Calculated properties

Crystal; Functional; First reactant's Hirshfeld charge on rhodium [e]; R_O–H (reacting bond in reactant 2) [angstrom]; MBO of the reacting O–H bond in reactant 2; Hirshfeld charge on O in the second reactant [e]
the gas-phase oxidative addition Rh(EtCp)(CO) + H2O → RhH(EtCp)(OH)(CO); ωB97X-D3(BJ); 0.21; 0.96; 1.00; -0.33